{"formula": "tetragonal PdAl2 intermetallic", "sg": "I4/mmm", "xc": "DFT-r2SCAN", "per-atom electron population of the occupied Pd(4d) states": 9.3, "band center ε_4d − EF of occupied Pd states [eV]": -4.60, "per-atom electron population of the occupied Al(3p) states": 2.2, "band center ε_3p − EF of occupied Al states [eV]": -4.71}